DFT results

At the r²SCAN level, TiPt7Ge2 (I4/mmm) shows a colour CIELAB (L*) of 82, a colour CIELAB (a*) of -4, a colour CIELAB (b*) of 4 and a colour CIELAB (C*) of 5.
At the r²SCAN level, Er5Au2Bi (I4/mcm) shows a colour CIELAB (L*) of 74, a colour CIELAB (a*) of 3, a colour CIELAB (b*) of 8 and a colour CIELAB (C*) of 8.
At the r²SCAN level, Ti4CAs2P (P-3m1, no. 164) shows a colour CIELAB (L*) of 76, a colour CIELAB (a*) of 1, a colour CIELAB (b*) of 4 and a colour CIELAB (C*) of 4.
According to r²SCAN, La2Pd6Sb (C2/m, no. 12) has a colour CIELAB (L*) of 74, a colour CIELAB (a*) of 1, a colour CIELAB (b*) of 3 and a colour CIELAB (C*) of 4.
At the r²SCAN level, Cu3Ag (P4/nmm, no. 129) shows a colour CIELAB (L*) of 87, a colour CIELAB (a*) of 2, a colour CIELAB (b*) of 6 and a colour CIELAB (C*) of 6.
At the r²SCAN level, Sc4SbPTe2 (P2/m) shows a colour CIELAB (L*) of 65, a colour CIELAB (a*) of 3, a colour CIELAB (b*) of 0.00 and a colour CIELAB (C*) of 3.
According to r²SCAN, SrAu11Zn (C2/m, no. 12) has a colour CIELAB (L*) of 84, a colour CIELAB (a*) of 3, a colour CIELAB (b*) of 14 and a colour CIELAB (C*) of 14.
At the r²SCAN level, Sc3Zn2 (P4/mmm, no. 123) shows a colour CIELAB (L*) of 74, a colour CIELAB (a*) of 0.00, a colour CIELAB (b*) of 2 and a colour CIELAB (C*) of 2.